Simulation summary

## Na4ZnO3 [P-1, no. 2]
r2SCAN meta-GGA results
magnetization M: 0.00 μ_B/atom